Formula; Case; Method; Remark; Result
β-Si3N4(0001) with 6.0 OH and 6.0 NH per nm²; "surface O atom (bonded to H and Si, and to Al of the adsorbate; donating an H bond to N; 0.1 Å below the adsorbate-free surface's top heavy atom) beside intact adsorbed AlEt3, coverage 0.67 per nm²"; r²SCAN+rVV10; the surface is metastable, as it has a lower form; "bond distance R(O–H) 1.01 angstrom; bond distance R(O–Si) 1.66 angstrom; interatomic distance of the O-Al bond (substrate to adsorbate) 1.98 angstrom; H-to-acceptor separation in the H bond donated to nitrogen 1.67 angstrom"
hydroxylated hexagonal La2O3(0001), with 10.0 OH per nm²; "surface O atom (bonded to H and 2 La, and to Zr of the adsorbate; level with the adsorbate-free surface's top heavy atom; one of 2 alike) beside the adsorbed product of the step O-Zr(C5H5)(NMe2)2* + H2O → O-Zr(C5H5)(NMe2)(OH)* + HNMe2 (earlier: ZrCp(NMe2)3 binds at O-H and loses NMe2 as HNMe2), coverage 0.83 per nm²"; r²SCAN+rVV10; "one of several forms of this termination; the surface is metastable, as it has a lower form; the product may have lower forms"; "bond distance R(O–H) 0.96 angstrom; smallest bond length d(O–La) 2.59 angstrom; distance from O to its farthest bonded La neighbor 2.80 angstrom; interatomic distance of the O-Zr bond (substrate to adsorbate) 2.32 angstrom"
bare θ-TaN(0001), ending in Ta; "O atom (in CH2O; bonded to H and C, and to Ta of the surface) of reacted HCOOH (split into CH2O (on Ta) and O (on Ta)), coverage 1.12 per nm²"; r²SCAN+rVV10; "the surface is metastable, as it has a lower form; other products may be lower"; "bond distance R(O–H) 0.97 angstrom; bond distance R(O–C) 1.45 angstrom; O–Ta bond length to the surface 2.31 angstrom; z coordinate relative to the highest non-hydrogen atom of the slab without adsorbate 2.3 angstrom"
clean Co(0001) surface; O atom (bonded to H and C, and to Co of the surface) of intact adsorbed CF3COOH, coverage 1.19 per nm²; r²SCAN+rVV10; -; "bond distance R(O–H) 0.97 angstrom; bond distance R(O–C) 1.43 angstrom; O–Co bond length to the surface 2.18 angstrom; z coordinate relative to the highest non-hydrogen atom of the slab without adsorbate 2.2 angstrom"
hydroxylated monoclinic HfO2(-111), with 2.3 terminal OH and 2.3 bridging OH per nm²; "O atom (in C7H12NOZr; bonded to H and Zr, and to Hf of the surface) of the adsorbed product of the step O-Zr(C5H5)(NMe2)2* + H2O → O-Zr(C5H5)(NMe2)(OH)* + HNMe2 (earlier: ZrCp(NMe2)3 binds at O-H and loses NMe2 as HNMe2), coverage 0.76 per nm²"; r²SCAN+rVV10; the product may have lower forms; "bond distance R(O–H) 0.96 angstrom; bond distance R(O–Zr) 2.13 angstrom; O–Hf bond length to the surface 2.16 angstrom; z coordinate relative to the highest non-hydrogen atom of the slab without adsorbate 0.5 angstrom"
(111)-oriented bixbyite In₂O₃ with a bare surface; "O atom (in HO2; bonded to H and O, and to In of the surface) of reacted H2O2 (split into HO2 (on In) and H (on O)), coverage 0.56 per nm²"; r²SCAN+rVV10; other products may be lower; "bond distance R(O–H) 0.97 angstrom; O–O bond length 1.47 angstrom; O–In bond length to the surface 2.37 angstrom; z coordinate relative to the highest non-hydrogen atom of the slab without adsorbate 0.7 angstrom"
hydroxyl-terminated α-Al₂O₃(0001) at a bridging OH coverage of 15.3 nm⁻²; "surface O atom (bonded to H and 2 Al, and to In of the adsorbate; donating 2 H bonds to O; level with the adsorbate-free surface's top heavy atom; one of 3 alike) beside intact adsorbed InI3, coverage 0.73 per nm²"; r²SCAN+rVV10; -; "bond distance R(O–H) 0.98 angstrom; smallest bond length d(O–Al) 1.87 angstrom; distance from O to its farthest bonded Al neighbor 1.98 angstrom; interatomic distance of the O-In bond (substrate to adsorbate) 2.31 angstrom; closest H···O contact among donated hydrogen bonds 2.06 angstrom"
hydroxylated (1̄11) face of monoclinic-phase ZrO₂ bearing 4.5 bridging OH groups per square nanometer; "surface O atom (bonded to H and Zr; accepting an H bond from S; 0.4 Å above the adsorbate-free surface's top heavy atom) beside intact adsorbed BuSH, coverage 0.75 per nm²"; r²SCAN+rVV10; "at best metastable, as a reacted form is lower; a bond of the surface opens"; "bond distance R(O–H) 0.96 angstrom; bond distance R(O–Zr) 2.08 angstrom; H···acceptor distance of the hydrogen bond accepted from S 1.67 angstrom"
α-cristobalite SiO₂(101) slab with single (Q3) silanols at a coverage of 4.9 nm⁻²; "surface O atom (bonded to H and Si, and to Al of the adsorbate; donating an H bond to O; 0.1 Å below the adsorbate-free surface's top heavy atom) beside the adsorbed product of the step O-AlMe2* + N2H4 → O-AlMe(NHNH2)* + CH4 (earlier: AlMe3 monomer binds at O-H and loses Me as CH4), coverage 0.61 per nm²"; r²SCAN+rVV10; the product may have lower forms; "bond distance R(O–H) 0.98 angstrom; bond distance R(O–Si) 1.74 angstrom; interatomic distance of the O-Al bond (substrate to adsorbate) 1.90 angstrom; H-to-acceptor separation in the H bond donated to oxygen 1.92 angstrom"
hydroxylated wurtzite ZnO(0001) (5.6 bridging OH/nm²); "surface O atom (bonded to H and Zn; accepting an H bond from O; 0.6 Å above the adsorbate-free surface's top heavy atom) beside intact adsorbed SiMe3(NMe2), coverage 0.92 per nm²"; r²SCAN+rVV10; "the slab has an unscreened polarization field; a bond of the surface opens"; "bond distance R(O–H) 0.96 angstrom; bond distance R(O–Zn) 1.93 angstrom; H···acceptor distance of the hydrogen bond accepted from O 2.02 angstrom"
hydroxylated β-Ga2O3(010), with 5.8 terminal OH and 5.8 bridging OH per nm²; "O atom (bonded to H and C, and to Ga of the surface; donating 2 H bonds to O) of intact adsorbed MeOH, coverage 0.73 per nm²"; r²SCAN+rVV10; -; "bond distance R(O–H) 0.98 angstrom; bond distance R(O–C) 1.44 angstrom; O–Ga bond length to the surface 2.13 angstrom; closest H···O contact among donated hydrogen bonds 2.12 angstrom; z coordinate relative to the highest non-hydrogen atom of the slab without adsorbate -0.2 angstrom"